DFT results

Co segregated to the coincidence interface between Mo(110) and Ru(0001), 1.05 nm² of interface per solute atom, supercell with 15:16 surface cells, rotation angle 24.7°, in-plane strains in Ru of 3% and 0.9% | PBEsol (remark: the same calculation in r2SCAN missed its lab check; an idealized interface, with no sites tried inside the Ru) | Rice-Wang change in the work of separation per solute atom (negative if embrittling) (solute on the Mo fracture surface) 0.05 eV
Ar at the Cu(111)/β-Si3N4(0001) coincidence interface, interfacial solute density of one atom per 0.50 nm², 9:1 surface cells in coincidence at 0°, Si3N4 side strained by -0.3% and -0.3% | PBEsol (remark: the same calculation in r2SCAN missed its lab check; an idealized interface, with no sites tried inside the Si3N4; the conductor would break within itself first; the fracture surfaces are metastable) | Rice-Wang change in the work of separation per solute atom (negative if embrittling) (solute on the Cu fracture surface) -3.69 eV
Ti-for-Ni substitution at the fluorite NiSi2 Σ3 (111)[1-10] STGB, solute coverage of one atom per 0.88 nm² | r2SCAN (remark: not checked against measurements; a lower, rearranged form isn't counted) | Rice-Wang change in the work of separation per solute atom (negative if embrittling) (solute at its most stable site on either fracture surface) 0.90 eV | change in the work of separation per area (solute at its most stable site on either fracture surface) 0.16 J/m² | free-surface segregation energy from its most stable form, off the lattice sites beside an empty Ni site, in bulk NiSi2 (negative if bound) (solute at its most stable site on either fracture surface) 0.00 eV
Mn substituting for Ni at the Σ5 (210)[001] symmetric tilt grain boundary in CsCl-type NiAl, one solute atom per 0.73 nm² | r2SCAN (remark: not checked against measurements; the host has moments that may be an artifact) | Rice-Wang change in the work of separation per solute atom (negative if embrittling) (solute at its most stable site on either fracture surface) -0.90 eV | change in the work of separation per area (solute at its most stable site on either fracture surface) -0.20 J/m² | free-surface segregation energy from a substitutional site in bulk NiAl (negative if bound) (solute at its most stable site on either fracture surface) -1.44 eV
silicon at the [1-10] tilt Σ11 (332) symmetric coincidence-site-lattice grain boundary in FCC Cu, solute coverage of one atom per 1.20 nm² | PBEsol (remark: only its sign in r2SCAN was checked against measurements) | Rice-Wang change in the work of separation per solute atom (negative if embrittling) (solute left where the cleavage finds it) -0.18 eV
W in place of Si at the coincidence-lattice heterointerface of C54 TiSi2(001) and Si-terminated 3C-SiC(111), one solute atom per 0.59 nm², matched at 3:7 surface cells, rotated by 10.7°, SiC strained by 1.6% and 1%, with a the shortest axis and c the longest | RPBE (remark: the same calculation in r2SCAN missed its lab check; an idealized interface, with no sites tried inside the SiC) | Rice-Wang change in the work of separation per solute atom (negative if embrittling) (solute on the TiSi2 fracture surface) 0.75 eV
Cl on the Si site at the (114)[1-10] symmetric tilt grain boundary in C11b MoSi2, solute coverage of one atom per 0.81 nm² | PBEsol (remark: not checked against measurements; the fracture surfaces are metastable) | Rice-Wang change in the work of separation per solute atom (negative if embrittling) (solute left where the cleavage finds it) -3.42 eV
Ga at the Σ5 (001) twist grain boundary in bcc Mo, solute coverage of one atom per 0.99 nm² | RPBE (remark: only its sign in r2SCAN was checked against measurements) | Rice-Wang change in the work of separation per solute atom (negative if embrittling) (solute at its most stable site on either fracture surface) -1.05 eV
Ni substituting for Al at the Σ5 (310)[001] symmetric tilt grain boundary in θ-CuAl2, one solute atom per 0.91 nm² | r2SCAN (remark: not checked against measurements) | Rice-Wang change in the work of separation per solute atom (negative if embrittling) (solute at its most stable site on either fracture surface) 0.44 eV | change in the work of separation per area (solute at its most stable site on either fracture surface) 0.08 J/m² | free-surface segregation energy from a substitutional site in bulk CuAl2 (negative if bound) (solute at its most stable site on either fracture surface) -0.51 eV
La segregated to the coincidence interface between Cu(111) and Ru(0001), 0.72 nm² of interface per solute atom, supercell with 13:12 surface cells, rotation angle 16.1°, in-plane strains in Ru of -2.7% and -2.7% | r2SCAN (remark: this method missed its lab check; an idealized interface, with no sites tried inside the Ru; the conductor would break within itself first) | Rice-Wang change in the work of separation per solute atom (negative if embrittling) (solute on the Cu fracture surface) -2.08 eV | change in the work of separation per area (solute on the Cu fracture surface) -0.46 J/m²
interstitial O at the coincidence interface of RhAl(110) with O-terminated α-quartz SiO2(0001), interfacial solute density of one atom per 1.25 nm², 10:6 surface cells in coincidence at 0°, SiO2 side strained by 0.9% and -1.1% | PBEsol (remark: the same calculation in r2SCAN missed its lab check; an idealized interface, with no sites tried inside the SiO2; the partner has distorted; the conductor would break within itself first; the fracture surfaces are metastable; the bare oxygen-rich face may have a lower form) | Rice-Wang change in the work of separation per solute atom (negative if embrittling) (solute on the RhAl fracture surface) -1.77 eV
Si at the Ru(0001)/Ti(0001) coincidence interface, 1.01 nm² of interface per solute atom, supercell with 16:13 surface cells, rotation angle 13.9°, in-plane strains in Ti of 2.2% and 2.2% | PBEsol (remark: the same calculation in r2SCAN missed its lab check; an idealized interface, with no sites tried inside the Ti; a lower structure may exist; the conductor would break within itself first) | Rice-Wang change in the work of separation per solute atom (negative if embrittling) (solute on the Ti fracture surface) 0.54 eV
Mo on the W site at the (103)[010] symmetric tilt grain boundary in C11b WSi2, solute coverage of one atom per 1.00 nm² | r2SCAN (remark: not checked against measurements) | Rice-Wang change in the work of separation per solute atom (negative if embrittling) (solute at its most stable site on either fracture surface) -0.19 eV | change in the work of separation per area (solute at its most stable site on either fracture surface) -0.03 J/m² | free-surface segregation energy from a substitutional site in bulk WSi2 (negative if bound) (solute at its most stable site on either fracture surface) -0.22 eV
W at the Rh(111)/TiN(001) coincidence interface, interfacial solute density of one atom per 1.00 nm², 16:11 surface cells in coincidence at 4.3°, TiN side strained by 2.4% and -0.8% | PBEsol (remark: the same calculation in r2SCAN missed its lab check; an idealized interface, with no sites tried inside the TiN) | Rice-Wang change in the work of separation per solute atom (negative if embrittling) (solute on the Rh fracture surface) -0.13 eV
Cu substituting for Si at the coincidence interface of tetragonal MoSi2(110) with β-Si3N4(0001), one solute atom per 0.53 nm², matched at 3:1 surface cells, rotated by 29.9°, Si3N4 strained by 3.1% and 2.8% | r2SCAN (remark: this method missed its lab check; an idealized interface, with no sites tried inside the Si3N4; the fracture surfaces are metastable) | Rice-Wang change in the work of separation per solute atom (negative if embrittling) (solute on the MoSi2 fracture surface) -1.00 eV | change in the work of separation per area (solute on the MoSi2 fracture surface) -0.30 J/m²
Co segregated to the coincidence interface between Ir(111) and Ti(0001), 1.02 nm² of interface per solute atom, supercell with 16:13 surface cells, rotation angle 13.9°, in-plane strains in Ti of 2.7% and 2.7% | PBEsol (remark: the same calculation in r2SCAN missed its lab check; an idealized interface, with no sites tried inside the Ti; the interface's composition is only metastable; a lower structure may exist; the conductor would break within itself first) | Rice-Wang change in the work of separation per solute atom (negative if embrittling) (solute on the Ir fracture surface) -0.04 eV
P substituting for Cu at the coincidence interface of Al-terminated θ-CuAl2(001) with Ti(0001), 1.08 nm² of interface per solute atom, supercell with 3:15 surface cells, rotation angle 15°, in-plane strains in Ti of 0.1% and -3.6% | r2SCAN (remark: this method missed its lab check; an idealized interface, with no sites tried inside the Ti; the partner has distorted; the host has moments that may be an artifact; the interface was relaxed in a higher electronic state; the conductor would break within itself first; the fracture surfaces are metastable) | Rice-Wang change in the work of separation per solute atom (negative if embrittling) (solute on the Ti fracture surface) -0.44 eV | change in the work of separation per area (solute on the Ti fracture surface) -0.07 J/m²
N segregant at the O-terminated Rh(111)/SiO2(0001) coincidence interface (SiO2 as α-quartz), interfacial solute density of one atom per 0.81 nm², 13:4 surface cells in coincidence at 13.9°, SiO2 side strained by -1.5% and -1.5% | PBEsol (remark: the same calculation in r2SCAN missed its lab check; an idealized interface, with no sites tried inside the SiO2; the fracture surfaces are metastable; the bare oxygen-rich face may have a lower form) | Rice-Wang change in the work of separation per solute atom (negative if embrittling) (solute on the Rh fracture surface) -1.39 eV
interfacial Zr at coincident Cu(111)/w-AlN(0001) (Al-terminated), interfacial solute density of one atom per 0.72 nm², 13:9 surface cells in coincidence at 13.9°, AlN side strained by -2.2% and -2.2% | r2SCAN (remark: this method missed its lab check; an idealized interface, with no sites tried inside the AlN; the conductor would break within itself first; includes a transfer of charge that parted faces wouldn't have) | Rice-Wang change in the work of separation per solute atom (negative if embrittling) (solute on the AlN fracture surface) 1.50 eV | change in the work of separation per area (solute on the AlN fracture surface) 0.33 J/m²
Mn at the coincidence interface of Ir(111) with cubic (3C) SiC(111) terminated by Si, interfacial solute density of one atom per 0.77 nm², 4:3 surface cells in coincidence at 30°, SiC side strained by 1.9% and 1.9% | RPBE (remark: the same calculation in r2SCAN missed its lab check; an idealized interface, with no sites tried inside the SiC; the conductor would break within itself first; includes a transfer of charge that parted faces wouldn't have) | Rice-Wang change in the work of separation per solute atom (negative if embrittling) (solute on the SiC fracture surface) 0.87 eV
B in an interstice of the coincidence-type interphase boundary between (110)-oriented tetragonal MoSi2 and (0001)-oriented, N-terminated WC-type TaN, interfacial solute density of one atom per 0.71 nm², 4:9 surface cells in coincidence at 0.1°, TaN side strained by 2.8% and 2.5% | r2SCAN (remark: this method missed its lab check; an idealized interface, with no sites tried inside the TaN; the host has moments that may be an artifact; the fracture surfaces are metastable) | Rice-Wang change in the work of separation per solute atom (negative if embrittling) (solute on the MoSi2 fracture surface) 0.45 eV | change in the work of separation per area (solute on the MoSi2 fracture surface) 0.10 J/m²
sigma-5 (310)[001] symmetric tilt grain boundary in fcc Ir with Pd impurity, solute coverage of one atom per 0.94 nm² | RPBE (remark: only its sign in r2SCAN was checked against measurements) | Rice-Wang change in the work of separation per solute atom (negative if embrittling) (solute left where the cleavage finds it) -0.25 eV
magnesium at the coherent interface between copper (111) and bilayer hexagonal BN, interfacial solute density of one atom per 0.66 nm², 1:1 surface cells in coincidence at 0°, BN side strained by 0.7% and 0.7% | r2SCAN+rVV10 (remark: the same calculation in r2SCAN missed its lab check; an idealized interface, with no sites tried inside the BN) | Rice-Wang change in the work of separation per solute atom (negative if embrittling) (solute on the Cu fracture surface) -0.16 eV | change in the work of separation per area (solute on the Cu fracture surface) -0.04 J/m²
nickel at the coincidence-lattice interface of molybdenum (110) with the nitrogen-terminated (0001) face of WC-type TaN, interfacial solute density of one atom per 1.05 nm², 15:14 surface cells in coincidence at 0.4°, TaN side strained by 1.4% and -0.7% | PBEsol (remark: the same calculation in r2SCAN missed its lab check; an idealized interface, with no sites tried inside the TaN; the fracture surfaces are metastable) | Rice-Wang change in the work of separation per solute atom (negative if embrittling) (solute on the TaN fracture surface) -0.28 eV
Sn at the Rh(111)/β-Si3N4(0001) coincidence interface, interfacial solute density of one atom per 1.56 nm², 25:3 surface cells in coincidence at 30°, Si3N4 side strained by 2% and 2% | PBEsol (remark: the same calculation in r2SCAN missed its lab check; an idealized interface, with no sites tried inside the Si3N4; the fracture surfaces are metastable) | Rice-Wang change in the work of separation per solute atom (negative if embrittling) (solute on the Rh fracture surface) -0.88 eV
Co substituting for Al at the Σ5 (210)[001] symmetric tilt grain boundary in RuAl with the CsCl structure, solute coverage of one atom per 1.19 nm² | PBEsol (remark: not checked against measurements) | Rice-Wang change in the work of separation per solute atom (negative if embrittling) (solute at its most stable site on either fracture surface) 0.29 eV
substitutional Zr replacing Hf at the monoclinic HfO2 (110) twin boundary, charge state q = 0, one solute per 1.15 nm² of boundary | r2SCAN (remark: not checked against measurements; the cut leaves faces that lie above the crystal's plain ones) | Rice-Wang change in the work of separation per solute atom (negative if embrittling) (solute at its most stable site on either fracture surface) -0.16 eV | change in the work of separation per area (solute at its most stable site on either fracture surface) -0.02 J/m² | free-surface segregation energy from a substitutional site in bulk HfO2 (negative if bound) (solute at its most stable site on either fracture surface) -0.19 eV
B20-structured CoSi(001) / TiN(111) (N-terminated) coincidence interface containing interstitial B, interfacial solute density of one atom per 1.15 nm², 6:15 surface cells in coincidence at 0°, TiN side strained by 1.5% and -2.4% | r2SCAN (remark: this method missed its lab check; an idealized interface, with no sites tried inside the TiN; r2SCAN probably overstates its magnetism; may not be fully relaxed; the host has moments that may be an artifact; the interface was relaxed in a higher electronic state) | Rice-Wang change in the work of separation per solute atom (negative if embrittling) (solute on the CoSi fracture surface) 1.63 eV | change in the work of separation per area (solute on the CoSi fracture surface) 0.23 J/m²
Co on the Si site at the tetragonal WSi2(110)/Si-terminated 3C-SiC(111) coincidence interface, interfacial solute density of one atom per 0.71 nm², 4:9 surface cells in coincidence at 0.2°, SiC side strained by -1.7% and -2.5% | PBEsol (remark: the same calculation in r2SCAN missed its lab check; an idealized interface, with no sites tried inside the SiC) | Rice-Wang change in the work of separation per solute atom (negative if embrittling) (solute on the WSi2 fracture surface) -0.20 eV
Hf solute at the Cu(111)∥BLG coincidence-lattice interface, one solute in every 0.66 nm², 12:13 surface cells coincident, 16.1° twist, graphene lattice strained by -1.5% and -1.5% | RPBE+D4 (remark: the same calculation in r2SCAN missed its lab check; an idealized interface, with no sites tried inside the graphene) | Rice-Wang change in the work of separation per solute atom (negative if embrittling) (solute on the Cu fracture surface) 0.10 eV
antimony at the coincidence-lattice interface between Mo(110) and bcc Ta(110), 0.63 nm² of interface per solute atom, supercell with 9:8 surface cells, rotation angle 19.5°, in-plane strains in Ta of 1.1% and 1.1% | r2SCAN (remark: this method missed its lab check; an idealized interface, with no sites tried inside the Ta; an atom of the conductor has entered the other material) | Rice-Wang change in the work of separation per solute atom (negative if embrittling) (solute on the Mo fracture surface) -3.46 eV | change in the work of separation per area (solute on the Mo fracture surface) -0.88 J/m²
B segregant at the O-terminated Cu(111)/SiO2(0001) coincidence interface (SiO2 as α-quartz), interfacial solute density of one atom per 0.66 nm², 4:1 surface cells in coincidence at 0°, SiO2 side strained by 2.8% and 2.8% | r2SCAN (remark: this method missed its lab check; an idealized interface, with no sites tried inside the SiO2; the fracture surfaces are metastable; the conductor would break within itself first; the bare oxygen-rich face may have a lower form) | Rice-Wang change in the work of separation per solute atom (negative if embrittling) (solute on the Cu fracture surface) 1.93 eV | change in the work of separation per area (solute on the Cu fracture surface) 0.47 J/m²